IrPtB [No. 43] by r2SCAN -> computed band gap 0.00 eV
CaLaBr4 [No. 15] by r2SCAN+rVV10 -> real part of the dielectric constant at a wavelength of 633 nm 3.2, ε2 at 633 nm 2.8
CsYP2Se4S3 [No. 5] by r2SCAN with spin–orbit coupling -> r2SCAN-calculated gap including spin-orbit effects 1.87 eV
HfCo6P4 [No. 187] by r2SCAN -> intraband plasma frequency 2.23 eV, root-mean-square Fermi velocity 2.77 ×10⁵ m/s, ρλ 30.2 ×10⁻¹⁶ Ω m², smallest principal plasma frequency 2.02 eV, maximum Drude plasma frequency 2.62 eV, ρλ along the most favorable axis 21.4 ×10⁻¹⁶ Ω m²
In8Ga2Bi [No. 12] by r2SCAN -> hyperbolic spectral bandwidth Δ(ħω) 0.00 eV, average interband contribution to Im(ε) in the 800–2500 nm range 99
La2MnNi3Ge4 [P-4m2] by r2SCAN -> magnetic moment per atom 0.00 Bohr magnetons per atom
Sc4PdCu2Zn [No. 166] by r2SCAN -> absorptive part of the interband relative permittivity at 0.5 eV 95, absorptive part of the interband relative permittivity at 0.75 eV 33, absorptive part of the interband relative permittivity at 1 eV 16, absorptive part of the interband relative permittivity at 1.25 eV 9.4, absorptive part of the interband relative permittivity at 1.5 eV 9.0, absorptive part of the interband relative permittivity at 2 eV 7.6
V2IrN [R3m] by r2SCAN -> absorptive part of the interband relative permittivity at 0.5 eV 89, absorptive part of the interband relative permittivity at 0.75 eV 64, absorptive part of the interband relative permittivity at 1 eV 50, absorptive part of the interband relative permittivity at 1.25 eV 37, absorptive part of the interband relative permittivity at 1.5 eV 40, absorptive part of the interband relative permittivity at 2 eV 39